Simulation summary

Task: estimate the r2SCAN result for Ta3PtN (No. 63).
Answer: plasma frequency 3.45 eV, rms Fermi velocity 3.50 ×10⁵ m/s, resistivity times mean free path 15.4 ×10⁻¹⁶ Ω m², lowest plasma frequency 2.98 eV, highest plasma frequency 4.14 eV and resistivity times mean free path along best axis 11.2 ×10⁻¹⁶ Ω m²

Task: estimate the r2SCAN result for Mg15Si (No. 187).
Answer: electrons per atom (filled shells, Si 3p) 4.0 and band centre from the Fermi level (filled shells, Si 3p) -2.74 eV

Q: What does r2SCAN give for Mg4Pd15Zn (P4/mmm)?
A: The permittivity at 633 nm (ε1) is -5.2 and the permittivity at 633 nm (ε2) is 16.

Task: estimate the r2SCAN result for Ti2RhGe2 (No. 12).
Answer: electrons per atom (filled shells, Ge 4p) 3.0 and band centre from the Fermi level (filled shells, Ge 4p) -3.80 eV

Q: What does r2SCAN give for Y6PdGe2 (P-62m)?
A: The resistivity times mean free path along worst axis is 68.5 ×10⁻¹⁶ Ω m² and the spin polarisation of current is 33 %.

Q: What does r²SCAN+rVV10 give for HfV2Se6 (C2/m)?
A: The elastic constant (C46) is 15.3 GPa.

Q: What does r2SCAN give for NaBa3Eu3Si6O20 (Ama2)?
A: The energy of formation is -3.17 eV/atom.

Q: What does r2SCAN give for Sr5CrN5 (C2/m)?
A: The field gradient Vzz (Cr) is 0.59 ×10²¹ V/m², the field gradient's asymmetry (Cr) is 0.12, the quadrupole coupling size (Cr) is 2.14 MHz and the highest NQR line (Cr) is 1.07 MHz.